DFT results

crystal & system & theory & remark & ⁷¹Ga QCC (C_Q) [MHz] \\
\hline
InGaZnO₄ in a low-density amorphous state at 5.24 g/cm³ & Ga atom (bonded to 4 O; 2.83 Å from the defect) at interstitial H (charge -1; as H on metal; nearest metals Zn at 1.8 Å, In at 1.9 Å, In at 2.8 Å, Ga at 2.8 Å and In at 3.1 Å) & HSE06 on r²SCAN geometries & such values missed their lab check; a learned potential made the glass; usually not the lowest form at this charge & 16.9 \\